{"compound": "La3Cu", "space_group": "Cmcm, no. 63", "method": "r²SCAN", "calculated electronic band gap [eV]": 0.00}
{"compound": "ScPd2Cd", "space_group": "Fm-3m, no. 225", "method": "MS1", "power reflection coefficient at 589 nm [%]": 42.02, "refractive index at 589 nm": 1.603, "imaginary refractive index (589 nm)": 2.070, "refractive index at 193 nm": 1.180, "imaginary refractive index (193 nm)": 1.962}
{"compound": "MnNiS2", "space_group": "P-4m2, no. 115", "method": "DFT-LDA", "DOS within ~0.2 eV of E_F [states/eV per atom]": 0.565, "average electron speed at the Fermi level [10⁵ m/s]": 2.966}
{"compound": "FePbGe", "space_group": "P4/mbm, no. 127", "method": "MS-PBEl", "magnetic moment [μB/atom]": 0.78}
{"compound": "W2RhAl3", "space_group": "R-3m, no. 166", "method": "SevenNet-0 (machine-learned potential)", "Voigt–Reuss–Hill shear modulus [GPa]": 76.66, "aggregate Young's modulus Y (VRH) [GPa]": 204.2, "single-crystal elastic constant C11 [GPa]": 291.3, "single-crystal elastic constant C12 [GPa]": 151.7, "single-crystal elastic constant C13 [GPa]": 145.8, "single-crystal elastic constant C33 [GPa]": 363.7}
{"compound": "Ba4Hf3O10", "space_group": "I4/mmm, no. 139", "method": "LAK", "remark": "doubtful: the k-points may have missed a band edge, or a crossing of bands", "calculated electronic band gap [eV]": 4.29}
{"compound": "Rb2I3BrF2", "space_group": "Amm2", "system": "Amm2 order with 0% unlike pairs", "method": "GGA-PBEsol", "cell volume per atom [Å³/atom]": 33.4}
{"compound": "NbIrSi", "space_group": "F-43m, no. 216", "system": "in the NbIrGe lattice", "method": "GGA-PBEsol", "Voigt–Reuss–Hill shear modulus [GPa]": 82.97, "aggregate Young's modulus Y (VRH) [GPa]": 217.2, "single-crystal elastic constant C11 [GPa]": 272.3, "single-crystal elastic constant C12 [GPa]": 147.4, "single-crystal elastic constant C44 [GPa]": 100.3}